Calculated properties

## InGaZnO4 (amorphous, low density, 5.24 g/cm³), In atom (neighbours O at 2.07, 2.10, 2.13, 2.16 and 2.32 Å; nearest metal Zn at 2.97 Å; 4.09 Å from the defect) at an O vacancy holding two H (charge +1; as one H on metal and a hydroxyl; the missing O was bonded to 1 In, 1 Ga and 1 Zn; nearest metals Ga at 1.7 Å, Zn at 2.0 Å, Zn at 2.9 Å, In at 3.0 Å and In at 3.6 Å)
HSE06 on r2SCAN geometries results
remark: not checked against measurements; a learned potential made the glass; this method's Ga and In couplings were 30 to 70% too small in two measured radicals; the isotropic part lacks core polarization
isotropic hyperfine constant A_iso of ¹¹⁵In: 260 MHz
smallest-magnitude eigenvalue of the In-115 hyperfine matrix: 255 MHz
¹¹⁵In A-tensor principal value (middle by absolute value): 256 MHz
¹¹⁵In hyperfine interaction along the principal axis of strongest coupling: 269 MHz